compound, system, method, remark, relative energy (wurtzite phase = 0) [meV per formula unit]
rock salt AlN with Sc on 41.7% of the cation sites, "stress-free, one quasi-random Al28Sc20N48 cell", r2SCAN+rVV10, this method missed its lab check, -33.3
layered hexagonal (held flat) GaN with Ca on 8.33% of the cation sites and Si on 8.33% of the cation sites, "stress-free, one quasi-random Ga40Ca4Si4N48 cell", r2SCAN, not checked against measurements, 438.0
"Al0.75Sc0.25N in the flat-layer P6_3/mmc-type hexagonal structure (planarity imposed), 16.7% of cation sites occupied by Y", "zero pressure, one Al28Sc12Y8N48 SQS", LDA, not checked against measurements, 74.9
cubic zinc-blende AlN with 16.7% of the cations substituted by Be and 16.7% by Hf, "zero pressure, one Al32Be8Hf8N48 SQS", HSE06 on r2SCAN+rVV10 geometries, not checked against measurements; sensitive to the k-mesh or electronic state, 65.9
"layered hexagonal AlN co-doped with 25 cat% Zn and 12.5 cat% Ta, held flat", "zero pressure, one Al30Zn12Ta6N48 SQS", r2SCAN, not checked against measurements, 172.5
cubic (B1) AlN with 8.33% cation-site Be and 8.33% anion-site O substitution, "zero pressure, one Al44Be4N44O4 SQS", PBEsol, the same calculation in r2SCAN+rVV10 missed its lab check, 217.8
cubic zinc-blende AlN with 8.33% of the cations substituted by Nd, "zero pressure, one Al44Nd4N48 SQS", r2SCAN+rVV10, not checked against measurements, 49.3
"layered hexagonal AlN co-doped with 16.7 cat% Mg and 8.33 cat% V, held flat", "zero pressure, one Al36Mg8V4N48 SQS", HSE06 on r2SCAN+rVV10 geometries, not checked against measurements, 148.8
planar-constrained hexagonal h-AlN doped with Hf on 12.5% of cation sites and charge-balanced by 4.17% cation vacancies, "zero pressure, one Al40Hf6N48 SQS", PBEsol, not checked against measurements, 104.0
zinc blende AlN with Sc on 50% of the cation sites, "stress-free, one quasi-random Al24Sc24N48 cell", LDA, not checked against measurements, 176.1
cubic zinc-blende AlN with 16.7% of the cations substituted by Sc, "zero pressure, one Al40Sc8N48 SQS", HSE06 on r2SCAN+rVV10 geometries, not checked against measurements, 99.4
rocksalt-structured Ga0.75Sc0.25N with substitutional Gd at a cation fraction of 4.17%, "zero pressure, one Ga34Sc12Gd2N48 SQS", PBEsol, the same calculation in r2SCAN+rVV10 missed its lab check, 428.5
layered hexagonal (held flat) GaN with Nd on 8.33% of the cation sites, "stress-free, one quasi-random Ga44Nd4N48 cell", r2SCAN, not checked against measurements, 435.8
zinc-blende Al0.67Sc0.33N co-doped with 4.17% Ti on the cation sublattice and 4.17% C on the anion sublattice, "zero pressure, one Al30Sc16Ti2C2N46 SQS", PBEsol, not checked against measurements, 114.2
cubic zinc-blende AlN with 16.7% of the cations substituted by Mg and 8.33% by Ta, "zero pressure, one Al36Mg8Ta4N48 SQS", r2SCAN+rVV10, not checked against measurements, 120.8
"Zn+Si co-substituted rocksalt AlN (cation-site fractions: 16.7% Zn, 16.7% Si)", "zero pressure, one Al32Zn8Si8N48 SQS", r2SCAN, the same calculation in r2SCAN+rVV10 missed its lab check, 529.2
"Zn+Hf co-substituted rocksalt GaN (cation-site fractions: 8.33% Zn, 8.33% Hf)", "zero pressure, one Ga40Zn4Hf4N48 SQS", HSE06 on r2SCAN+rVV10 geometries, the same calculation in r2SCAN+rVV10 missed its lab check, 748.8
"Ga0.75Sc0.25N in the flat-layer P6_3/mmc-type hexagonal structure (planarity imposed), 12.5% of cation sites occupied by Y", "zero pressure, one Ga30Sc12Y6N48 SQS", PBEsol, not checked against measurements, 166.9
rocksalt-structured Al0.83Sc0.17N with substitutional La at a cation fraction of 8.33%, "zero pressure, one Al36Sc8La4N48 SQS", r2SCAN+rVV10, this method missed its lab check, 329.8
cubic zinc-blende AlN with 25% of the cations substituted by Ca and 25% by Hf, "zero pressure, one Al24Ca12Hf12N48 SQS", r2SCAN, not checked against measurements, 141.5
"B-doped AlN in the planar-constrained layered hexagonal phase (8.33% overall cation substitution, dopants only in every other (0001) plane)", unstrained Al44B4N48 supercell, LDA, not checked against measurements, 236.8
"rocksalt-phase AlN, O on 12.5% of anion sites, compensating cation vacancies on 4.17% of cation sites", unstrained Al46N42O6 supercell, PBEsol, the same calculation in r2SCAN+rVV10 missed its lab check, 177.0
cubic zinc-blende AlN with 8.33% of the cations substituted by Yb, "zero pressure, one Al44Yb4N48 SQS", LDA, not checked against measurements, 56.9
rock salt GaN with Ti on 12.5% of the cation sites and compensating vacancies on 4.17% of the cation sites, "stress-free, one quasi-random Ga40Ti6N48 cell", PBEsol, the same calculation in r2SCAN+rVV10 missed its lab check, 598.2
rocksalt-structured ZnO with substitutional Mg at a cation fraction of 8.33%, "zero pressure, one Zn44Mg4O48 SQS", LDA, the same calculation in r2SCAN+rVV10 missed its lab check, 175.9
"Al0.67Sc0.33N in the flat-layer P6_3/mmc-type hexagonal structure (planarity imposed), 2.08% of cation sites occupied by B", "zero pressure, one Al31Sc16BN48 SQS", r2SCAN, not checked against measurements, 100.5
rock salt Al0.67Sc0.33N with Mg on 8.33% of the cation sites and O on 8.33% of the anion sites, "stress-free, one quasi-random Al28Sc16Mg4N44O4 cell", PBEsol, the same calculation in r2SCAN+rVV10 missed its lab check, 10.2
cubic zinc-blende ZnO with 41.7% of the cations substituted by Mg, "zero pressure, one Zn28Mg20O48 SQS", LDA, not checked against measurements, 27.0
rock salt GaN with In on 50% of the cation sites, "stress-free, one quasi-random Ga24In24N48 cell", LDA, the same calculation in r2SCAN+rVV10 missed its lab check, 628.2
cubic zinc-blende GaN with 45.8% of the cations substituted by Sc, "zero pressure, one Ga26Sc22N48 SQS", PBEsol, not checked against measurements, 77.4
rock salt ZnO with Cd on 16.7% of the cation sites, "stress-free, one quasi-random Zn40Cd8O48 cell", r2SCAN, the same calculation in r2SCAN+rVV10 missed its lab check, 184.8
rock salt Ga0.75Sc0.25N with Al on 50% of the cation sites, "stress-free, one quasi-random Al24Sc12Ga12N48 cell", PBEsol, the same calculation in r2SCAN+rVV10 missed its lab check, 213.2